Task: estimate the r2SCAN meta-GGA result for monoclinic SrGe(PO<sub>4</sub>)<sub>2</sub> in C2/m, #12.
Answer: electron effective mass 0.66 m₀

Q: What does r²SCAN+rVV10 give for CsCrSnS4 in Pm?
A: The electron effective mass is 0.70 m₀.